First-principles data

| Compound | System | Method | Remark | Average C–C bond length over 2 bonds to the defect C [Å] |
|---|---|---|---|---|
| cubic diamond (C) | complex formed by substitutional Sn and the C self-interstitial (Sn_C–C_i), defect charge +1, Cs point symmetry | PBEsol at r2SCAN's lattice | the defect has a further local mode, which wasn't calculated | 1.332 |